Calculated properties

With PW91, we obtain for Nb8C3N3 (C222) (remark: doubtful: it includes the strain energy of another functional's geometry) a mixing enthalpy with respect to I4/mmm Nb4N3 and I4/mmm Nb4C3 of 8.469 meV/atom.